Computed values

BaAu$_{2}$GeSe$_{2}$S$_{2}$ (space group C2, #5); r2SCAN+rVV10; electron effective mass along the b axis 0.33 m₀; electron m* at 19° relative to the a–b plane normal 0.41 m₀; effective mass of electrons at an angle of 19° to the crystallographic a axis 0.43 m₀
RbSr$_{2}$OsO$_{5}$ (space group Immm, #71); r²SCAN; m$_{e}$*[100] 0.75 m₀; electron m* (∥ c) 11 m₀; electron effective mass along the b axis 28 m₀